Simulation summary

Nb$_5$In [C2/m], (310) facet by DFT (r2SCAN) => WF 4.32 eV
Mn$_2$Ni [I4/mmm], (001) facet by DFT (r2SCAN) => WF 3.55 eV
ThAg2Cd [Fm-3m], (110) surface by DFT (r2SCAN) => WF 3.64 eV
Ti5Si2Sb [I4/mcm], (001) surface by DFT (r2SCAN) => WF 4.23 eV
Nb2Sn [I4/mmm], (103) surface by DFT (r2SCAN) => WF 4.23 eV
ScGe [Cmcm], (101) facet by r2SCAN+rVV10 => WF 4.15 eV
YScO$_2$ [R$\bar{3}$m], (02$\bar{2}$1) facet by r2SCAN+rVV10 => WF 2.85 eV
YB6 [Pm-3m], (110) surface by DFT (r2SCAN) => WF 3.83 eV [lab value: YB6 (Pm-3m): work function 2.22 eV (Richardson work function, thermionic emission)]
Mn$_4$Co$_3$ [R$\bar{3}$], (10$\bar{1}$0) facet by DFT (r2SCAN) => WF 4.21 eV
RhGeTe$_4$ [C2/m], (100) facet by r2SCAN+rVV10 => WF 5.06 eV
BiCuPtS$_2$ [Cmc2$_1$], (130) facet by DFT (r2SCAN) => WF 4.84 eV
ErWC2 [Pnma], (101) surface by DFT (r2SCAN) => WF 2.76 eV
ScIr$_3$B$_2$ [P6/mmm], (11$\bar{2}$0) facet by DFT (r2SCAN) => WF 4.68 eV
B2 MgAu [Pm-3m], (211) surface by DFT (r2SCAN) => WF 3.94 eV
Ba8Au5 [C2/m], (20-1) surface by DFT (r2SCAN) => WF 2.68 eV
tetragonal NdCo2Ge2 [I4/mmm, #139], (105) facet by DFT (r2SCAN) => WF 3.61 eV
Zr5ZnSn3 [P63/mcm], (11-22) surface by DFT (r2SCAN) => WF 3.92 eV
TiFePt$_2$ [I4/mmm], (213) facet by DFT (r2SCAN) => WF 4.23 eV
SrRh [R-3m], (0001) surface by DFT (r2SCAN) => WF 2.62 eV
Fe8Al [R-3], (22-43) surface by DFT (r2SCAN) => WF 3.75 eV
Ga$_2$SbTe$_3$ [Immm], (103) facet by RPBE => WF 4.46 eV
Zr$_6$N [P$\bar{3}$1m], (0001) facet by DFT (r2SCAN) => WF 4.27 eV
Zr$_4$MnCu [I422], (001) facet by DFT (r2SCAN) => WF 3.90 eV
HfBeBi [Cmcm], (010) facet by r2SCAN+rVV10 => WF 4.23 eV
Ti$_4$Zn$_2$O [C2/m], (20$\bar{3}$) facet by DFT-PBEsol => WF 3.78 eV
Ti$_3$V$_2$Si$_3$ [P6$_3$/mcm], (10$\bar{1}$1) facet by DFT (r2SCAN) => WF 3.73 eV
Zr$_3$C$_2$ [Fddd], (012) facet by DFT (r2SCAN) => WF 3.11 eV
Ti5Si3C [P63/mcm], (11-20) surface by DFT-PBEsol => WF 4.63 eV
RuAuSb$_6$ [C2/m], (10$\bar{1}$) facet by r2SCAN+rVV10 => WF 4.90 eV
Ti6PtBi [Pm-3], (201) surface by DFT (r2SCAN) => WF 3.87 eV
cubic Sc3AgN [Pm-3m, #221], (110) facet by DFT (r2SCAN) => WF 2.83 eV
TiV2B4 [Immm], (015) surface by DFT (r2SCAN) => WF 4.65 eV